formula; system; method; remark; result
Cu substituting for Ru at the coincidence interface of RuAl(110) with N-terminated TiN(111); one solute atom per 1.64 nm², matched at 13:21 surface cells, rotated by 11.3°, TiN strained by 1.7% and -1.2%; DFT-PBEsol; "the same calculation in r2SCAN missed its lab check; an idealized interface, with no sites tried inside the TiN"; Rice-Wang change in the work of separation per solute atom (negative if embrittling) (solute on the TiN fracture surface) 0.55 eV
Au segregated to the coincidence interface between Cu(111) and Ru(0001); one impurity atom per 0.72 nm², near-coincidence match of 13:12 surface cells, in-plane rotation 16.1°, misfit accommodated by straining the ruthenium -2.7% and -2.7%; DFT-PBEsol; "the same calculation in r2SCAN missed its lab check; an idealized interface, with no sites tried inside the Ru; the conductor would break within itself first"; Rice-Wang change in the work of separation per solute atom (negative if embrittling) (solute on the Cu fracture surface) -0.56 eV
S at the Σ5 (210)[001] symmetric tilt grain boundary in fcc Ir; one solute atom per 0.83 nm²; DFT-PBEsol; "only its sign in r2SCAN was checked against measurements; the fracture surfaces are metastable"; Rice-Wang change in the work of separation per solute atom (negative if embrittling) (solute left where the cleavage finds it) -2.71 eV
Ti at the coincidence interface of Rh(111) with β-Si3N4(0001); one solute atom per 1.56 nm², matched at 25:3 surface cells, rotated by 30°, Si3N4 strained by 2% and 2%; RPBE; "the same calculation in r2SCAN missed its lab check; an idealized interface, with no sites tried inside the Si3N4"; Rice-Wang change in the work of separation per solute atom (negative if embrittling) (solute on the Rh fracture surface) 0.12 eV
interstitial F at the coincidence interface of tetragonal WSi2(110) with Ti-terminated TiN(111); one solute atom per 0.71 nm², matched at 4:9 surface cells, rotated by 0.2°, TiN strained by 1.2% and 0.4%; DFT-PBEsol; "the same calculation in r2SCAN missed its lab check; an idealized interface, with no sites tried inside the TiN; the conductor would break within itself first"; Rice-Wang change in the work of separation per solute atom (negative if embrittling) (solute on the TiN fracture surface) -3.87 eV
Al3Sc(111)/WC-type TaN(0001) CSL heterointerface (N-terminated TaN) with interstitial O; one solute per 0.87 nm² of interface, lattice-matched at 1:4 surface cells with a 0° twist, mismatch strain of -1.6% and -1.6% taken up by TaN; RPBE; "the same calculation in r2SCAN missed its lab check; an idealized interface, with no sites tried inside the TaN; the fracture surfaces are metastable; the conductor would break within itself first"; Rice-Wang change in the work of separation per solute atom (negative if embrittling) (solute on the TaN fracture surface) 0.44 eV
Ti substituting for Si at the (114)[1-10] symmetric tilt grain boundary in C11b WSi2; one solute atom per 0.82 nm²; DFT-r2SCAN; not checked against measurements; "Rice-Wang change in the work of separation per solute atom (negative if embrittling) (solute at its most stable site on either fracture surface) -0.34 eV; change in the work of separation per area (solute at its most stable site on either fracture surface) -0.07 J/m²; free-surface segregation energy from a substitutional site in bulk WSi2 (negative if bound) (solute at its most stable site on either fracture surface) -1.82 eV"
bcc Mo Σ5 (310)[001] symmetrical tilt grain boundary with Fe impurity; areal solute density 1/0.78 nm⁻²; DFT-r2SCAN; only its sign was checked against measurements; "Rice-Wang change in the work of separation per solute atom (negative if embrittling) (solute at its most stable site on either fracture surface) -0.62 eV; change in the work of separation per area (solute at its most stable site on either fracture surface) -0.13 J/m²"